Simulation summary

In3CuSe5 (#1), (01-1) slab by r²SCAN+rVV10 → surface energy σ 0.6 J/m2
wurtzite-derived Mg2SbN3, (001) slab by r²SCAN (remark: may be polar) → surface energy σ 1.7 J/m2
Ir5CoMg2B2 (#127) by r²SCAN → K0 236 GPa
V2LiN3 (#63) by r²SCAN (remark: the magnetic order is undecided) → magnetic moment 0.0 μ_B/atom